Crystal; Symmetry; Case; Method; Remark; Result
MoSi₂; I4/mmm, No. 139; freestanding 1.13-nm-thick (110)-oriented thin film, 5 atomic layers thick, top surface covered by an ordered oxygen overlayer at 5.6 atoms nm⁻²; PBEsol on rescaled r2SCAN geometries; not checked against measurements; adsorption energy per O atom (against ½ O2, negative if bound, without zero-point energy) -3.25 eV
the reaction C2H2* + O* → CHC* + OH* on Mo(111); -; -; harmonic transition-state theory on optB88-vdW//rev-vdW-DF2; the same calculation in rev-vdW-DF2 missed its lab check on barriers; "log10 of the forward rate constant in s⁻¹ (200 °C, per site at unit coverages) 0.6; log10 of the forward rate constant in s⁻¹ (300 °C, per site at unit coverages) 2.8; log10 of the forward rate constant in s⁻¹ (400 °C, per site at unit coverages) 4.4; log10 of the backward rate constant in s⁻¹ (300 °C, per site at unit coverages) 4.8"
low-density amorphous InGaZnO₄ (5.53 g/cm³); -; O atom (bonded to 1 In, 1 Ga and 1 Zn at 1.89 to 2.04 Å), quenched structure 7, no defects; HSE06 on r2SCAN geometries; "such values missed their lab check; a learned potential made the glass"; quadrupole coupling C_Q of ¹⁷O 4.52 MHz
nitrogen-doped t-HfO₂ (P42/nmc), anion-site dopant fraction 3.12%, compensating oxygen-vacancy fraction 1.56% of O sites; -; lattice-matched to the (111) plane of the polar phase at -2% biaxial strain, in its own lowest-energy orientation, Hf₃₂O₆₁N₂ supercell; DFT-r2SCAN; "not checked against measurements; the tetragonal cell is distorted, and is tetragonal only on average"; mean optical permittivity 4.75